First-principles data

HISS+SOC predicts that the (100) surface of In3BiSe (P21/m) (13.0 Å film) has a theoretical energy gap of 0.0 eV.
PBEsol gives a Ti atom occupying a Mn lattice site (Ti_{Mn}) in MgMn2O4 (No. 70) (1/8 substitution) a theoretical largest gap near EF of 0.378 eV and a theoretical energy gap between occupied and unoccupied states of 0.000 eV.
r2SCAN+SOC gives the neutral W vacancy (V_{W}) in a sheet of NbWS2Te2 (36-atom cell, μi = μi(pure element)) (remark: doubtful: it includes the strain energy of another functional's geometry) a formation energy E_f of 2.9 eV.
PET-OMAD-S (machine-learned potential) gives La4RuAu (No. 15) (remark: without LO-TO splitting) an ω_max(Γ) of 152 cm⁻¹.